SnIn₂Rh₂ (P3̄m1), (0001) biaxial strain, ε_∥ = +3%, ε_⊥ = 0
functional: HSE06
remark: without LO-TO splitting
top optical phonon: 181 cm⁻¹

stannite ZnCu₂SiSe₄
functional: PET-OMAD-S (machine-learned potential)
remark: without LO-TO splitting
top optical phonon: 400 cm⁻¹

Zn₃Zr₄Ti (P4/mmm)
functional: PBEsol
remark: without LO-TO splitting
top optical phonon: 250 cm⁻¹

CuAgZnGeS4 (I-4)
functional: r²SCAN
remark: without LO-TO splitting
top optical phonon: 366 cm⁻¹